Crystal & Symmetry & System & Functional & Remark & Result \\
\hline
Dy2O3 & Ia-3, No. 206 & Mg_Dy defect, Wyckoff 8a site, 6-fold coordinated by O, mean neighbour distance 2.28 Å & DD-RSH-CAM & - & r_min(Mg–O), charge state q = +3 1.91 Å; off-center displacement of Mg (charge state +3) 0.65 Å; r_min(Mg–O), charge state q = +2 1.97 Å; off-center displacement of Mg (charge state +2) 0.52 Å; r_min(Mg–O), charge state q = +1 2.00 Å; off-center displacement of Mg (charge state +1) 0.34 Å \\
HfO2 & Pca21 & interstitial Mg & HSE06 & this charge state isn't settled & r_min(Mg–O), charge state q = -2 1.93 Å \\
HfZrO4 & P2_1, No. 4 & Mg_Zr defect, alloy with an ordered atomic arrangement & HSE06 & - & r_min(Mg–O), charge state q = 0 1.98 Å; off-center displacement of Mg (charge state 0) 0.31 Å; r_min(Mg–O), charge state q = -2 2.06 Å; off-center displacement of Mg (charge state -2) 0.13 Å \\
polar orthorhombic ZrO2 & - & Mg_Zr defect & r²SCAN & this charge state isn't settled & r_min(Mg–O), charge state q = +1 1.95 Å; off-center displacement of Mg (charge state +1) 0.30 Å \\